Computed values

According to optB88-vdW, the (010) surface of PdIn2 (space group I4/mmm) (5.5 Å film) (remark: doubtful) has a D(E) averaged from about 0.2 eV below to about 0.2 eV above EF of 0.397 states/eV per atom. At the DFT-PBE level, cubic AlPd (space group P2₁3, cubic) shows a D(E) averaged from about 0.2 eV below to about 0.2 eV above EF of 0.264 states/eV per atom.